Q: What does LDA give for a (100) slab of CaAu$_2$GaAl (P4/nmm) (8.6 Å thick)?
A: The work function is 4.2 eV.

Q: What does PBEsol give for the (100) surface of MoPt2 (Immm) (8.2 Å film)?
A: The work function is 5.0 eV.

Task: estimate the r²SCAN result for a (100) slab of orthogersdorffite (nickel arsenic sulfide) (8.4 Å thick).
Answer: work function 5.0 eV

Task: estimate the HSE12s result for a thin (001)-oriented layer of PdIn (t ≈ 10 Å, outermost In atoms replaced with Al).
Answer: work function 4.5 eV